Calculated properties

compound  space group  system  theory  result
Ga2TeSe  P4/mbm, no. 127  -  PET-MAD-S 1.6 (machine-learned potential)  E_f -0.36 eV per atom
CoNiSi4  P4/mmm, no. 123  at 3 GPa  LDA  mean atomic volume 12.1 Å3/atom